First-principles data

Calculations on ordered Cd0.6Zn0.4Se0.8Te0.2 (Cm, monoclinic) (P = 6 GPa) with PET-MAD-S 1.6 (machine-learned potential) yield a lowest ω_opt(Γ) (< 0 if imaginary) of 27.03 cm-1. With DFT (PBEsol), we obtain for Ba4Ge3O10 (I4/mmm) (+0.75% uniaxial strain along [110]) a lowest ω_opt(Γ) (< 0 if imaginary) of 64.18 cm-1. With hybrid DFT (HSE06), we obtain for cubic ReO3 a lowest ω_opt(Γ) (< 0 if imaginary) of 376.1 cm-1. Calculations on ordered Ga0.4Al0.6As (Cm, monoclinic) (P = 4 GPa) with DFT (PBEsol) yield a lowest ω_opt(Γ) (< 0 if imaginary) of 65.37 cm-1, a mean high-frequency relative permittivity of 10.50 and an orientationally averaged refractive index in the long-wavelength limit of 3.241. With DFT (PBEsol), we obtain for ordered CdS0.5Se0.5 (I41/amd, tetragonal) (-0.75% equibiaxial strain in (001)) a lowest ω_opt(Γ) (< 0 if imaginary) of 48.31 cm-1. Calculations on V2NiPd5 (I4/mmm, tetragonal) with DFT (PBEsol) yield a lowest ω_opt(Γ) (< 0 if imaginary) of 55.10 cm-1. With rVV10, we obtain for ordered AuBr0.5I0.5 (P42cm, tetragonal) a lowest ω_opt(Γ) (< 0 if imaginary) of 20.77 cm-1. Calculations on double perovskite MgLa2GeO6 (P = 20 GPa) with PBE0 yield a lowest ω_opt(Γ) (< 0 if imaginary) of 45.90 cm-1.